Calculated properties

We ran r²SCAN on trigonal Cu6Zn2Al in P-3m1 and found that its volume is 12.1 Å³/atom.
When trigonal Mo2SiSe2S4 in P-3m1 is calculated with optB86b-vdW, the volume is 18.8 Å³/atom.